Simulation summary

a (110)-oriented V2CrMn surface (Fm-3m, #225) (8.1 Å thick film) was studied in r2SCAN, where its nearest-neighbor distance averaged over all atoms equals 2.420 Å, its distance between the top and bottom atomic planes of the slab equals 6.030 Å and its minimum nearest-neighbour distance equals 2.383 Å.
Within PBEsol, a Cd-on-Cu substitution in Ag2CuVTe4 (P-42m, #111) (site fraction 1/4) is found to have a computed width of the largest electronic gap close to EF of 0.240 eV and a computed HOMO-LUMO energy gap ΔEHL of 0.000 eV.
Within r²SCAN+SOC, a neutral Sn-on-Al antisite (4-fold site) in BaAl2Sn2 (P4/nmm) (30-atom cell, from the pure elements) (remark: doubtful: it includes the strain energy of another functional's geometry) is found to have a formation enthalpy of 0.1 eV.
a (0001)-oriented IrCo2Al4 surface (R-3m, #166) (6.5 Å thick film) was studied in r2SCAN, where its γ_surf equals 2.0 J/m2.